DFT results

| formula | symmetry | system | theory | remark | surface energy [J/m²] | experiment |
|---|---|---|---|---|---|---|
| orthorhombic HfSi$_{2}$C$_{3}$ | Cmc2$_{1}$ | (110) slab, 9.9 Å film | PBEsol | - | 2.30 | - |
| orthorhombic ordered PtGe$_{0.5}$Si$_{0.5}$ | Pmc2$_{1}$ | (110) slab, 9.3 Å film | r2SCAN | doubtful: it includes the strain energy of another functional's geometry | 0.96 | - |
| cubic niobium-tin | Pm$\bar{3}$m | (111) slab, 7.2 Å film | PBE | - | 1.68 | - |
| rock-salt PbSe | Fm-3m | (001) surface, 9.3 Å film | PET-OMAD-S (machine-learned potential) | - | 0.28 | - |
| monoclinic cobalt monogermanide | - | (100) slab, 11.3 Å film | r2SCAN | doubtful: it includes the strain energy of another functional's geometry | 1.85 | - |
| monoclinic Ti$_{3}$Cr$_{2}$N$_{5}$ | C2/m | (100) slab, 16.7 Å film | PBEsol | - | 2.51 | - |
| hexagonal indium | P6$_{3}$/mmc | (0001) slab, 19.4 Å film | PET-OMAD-S (machine-learned potential) | - | 0.38 | In (phase not stated): mean surface energy = 0.674 J/m² (high temperature, printed temperature unit doubtful) |
| orthorhombic CuAl$_{5}$ | Cmmm | (100) slab, 3.9 Å film | PBEsol | - | 1.19 | - |
| orthorhombic platinum digermanide | Pnnm | (110) slab, 12.7 Å film | PBEsol | - | 1.03 | - |
| trigonal ordered CuIn$_{0.5}$Al$_{0.5}$Se$_{2}$ | P$\bar{3}$m1 | (11$\bar{2}$0) slab, 3.9 Å film | MACE-MPA-0 (machine-learned potential) | - | 0.04 | - |
| rock-salt InN | Fm-3m | (001) surface, 7.0 Å film | PW91 | doubtful: it includes the strain energy of another functional's geometry | 0.69 | - |
| orthorhombic ordered Ta$_{0.5}$Nb$_{0.5}$As$_{0.5}$P$_{0.5}$ | Imm2 | (010) slab, 6.8 Å film | PBEsol | - | 2.70 | - |
| orthorhombic Pb$_{2}$SnSe$_{3}$ | Immm | (100) slab, 8.5 Å film | PBE | doubtful: it includes the strain energy of another functional's geometry | 0.22 | - |
| tetragonal GeSc$_{2}$Te$_{4}$ | I$\bar{4}$m2 | (100) slab, 5.9 Å film | LDA | - | 0.33 | - |
| titanium nitride | - | (001) slab, 19.1 Å film | MEAM (force field) | - | 1.77 | - |
| hexagonal PbTi$_{3}$ | P6$_{3}$/mmc | (0001) slab, 4.7 Å film | LDA | - | 1.57 | - |
| trigonal LiAuSn$_{2}$ | P$\bar{3}$m1 | (10$\bar{1}$0) slab, 15.0 Å film | r2SCAN | doubtful: it includes the strain energy of another functional's geometry | 0.73 | - |
| orthorhombic ordered Sn$_{0.5}$Ge$_{0.5}$N | Ima2 | (010) slab, 7.7 Å film | PBEsol | - | 1.17 | - |
| GaIn3As4 | R3m | (11-20) surface, 6.5 Å film | MACE-MPA-0 (machine-learned potential) | - | 0.48 | - |
| copper | - | (110) slab, 5.1 Å film | PBE | - | 1.95 | Cu (Fm-3m): mean surface energy = 1.72 J/m² (at melting point) |
| ScAlN2 | P3m1 | (11-20) surface, 5.0 Å film | LDA | doubtful: it includes the strain energy of another functional's geometry | 1.86 | - |
| orthorhombic TaW | Cmme | (110) slab, 6.6 Å film | PET-OMAD-S (machine-learned potential) | - | 3.29 | - |
| monoclinic ordered In$_{0.25}$Ga$_{0.75}$As$_{0.25}$P$_{0.25}$Sb$_{0.5}$ | Cm | (010) slab, 8.4 Å film | r2SCAN | doubtful: it includes the strain energy of another functional's geometry | 0.54 | - |
| tetragonal TiAu$_{4}$ | I4/m | (110) slab, 9.1 Å film | PET-MAD-S 1.6 (machine-learned potential) | - | 1.26 | - |
| trigonal TlAlPAs | P3m1 | (11$\bar{2}$0) slab, 10.3 Å film | r2SCAN | doubtful: it includes the strain energy of another functional's geometry | 0.43 | - |
| D019 WIr$_{3}$ | - | (0001) slab, 6.6 Å film | rev-vdW-DF2 | doubtful: it includes the strain energy of another functional's geometry | 3.06 | - |
| ScCu3 | I4/mmm | (100) surface, 7.9 Å film | PBEsol | doubtful: it includes the strain energy of another functional's geometry | 1.56 | - |
| monoclinic antimony phosphate | P2$_{1}$/m | (010) slab, 14.6 Å film | PBE+D3 | doubtful: it includes the strain energy of another functional's geometry | 0.39 | - |
| pyrite-type nickel diarsenide | Pa$\bar{3}$ | (001) slab, 5.8 Å film | r2SCAN | doubtful: it includes the strain energy of another functional's geometry | 0.70 | - |
| CoCu | R-3m | (11-20) surface, 7.4 Å film | PBEsol | - | 2.33 | - |
| rock-salt lead telluride | - | (001) slab, 16.1 Å film | SCAN | doubtful: it includes the strain energy of another functional's geometry | 0.22 | - |
| CdZnSe2 | Cm | (010) surface, 8.3 Å film | SevenNet-0 (machine-learned potential) | - | 0.24 | - |